First-principles data

With DFT-r2SCAN, we obtain for Mg2PdPt9 (P4/mmm) a hyperbolic bandwidth of 0.00 eV and an absorptive part ε2 of the interband dielectric function averaged from 800 to 2500 nm of 70.

With DFT-r2SCAN, we obtain for Fe6Ge5 (C2/m) a first-neighbor distance r(Fe–Fe) of 2.34 Å and a minimum Fe–Ge interatomic distance of 2.41 Å.

Calculations on YRh3 (P63/mmc, no. 194) with DFT-r2SCAN yield a hyperbolic bandwidth of 0.00 eV and an absorptive part ε2 of the interband dielectric function averaged from 800 to 2500 nm of 57.

With r²SCAN+U, we obtain for Sm3FeO6 (Cmc21, no. 36) an elastic stiffness constant C44 of 52.6 GPa, an elastic stiffness constant C55 of 46.5 GPa and an elastic stiffness constant C66 of 48.2 GPa.